{"compound": "orthorhombic ScBN2", "space_group": "No. 25", "system": "in the GaBN2 lattice", "method": "r²SCAN+rVV10", "density of states N(E) averaged over approximately E_F ± 0.2 eV [states/eV per atom]": 0.117}
{"compound": "TaRu3", "space_group": "Pm-3m", "method": "LDA (VWN)", "density of states N(E) averaged over approximately E_F ± 0.2 eV [states/eV per atom]": 1.127, "Fermi-surface average of v_F [10⁵ m/s]": 4.796}